First-principles data

GGA-PBEsol predicts that Fe$_{2}$CoNiGe$_{8}$ (Immm) has a formation energy of -0.10 eV atom⁻¹.
LDA predicts that a two-dimensional crystal of SnZrO$_{3}$ (R$\bar{3}$) (1L) (remark: doubtful: it includes the strain energy of another functional's geometry) has a formation energy of -2.79 eV atom⁻¹.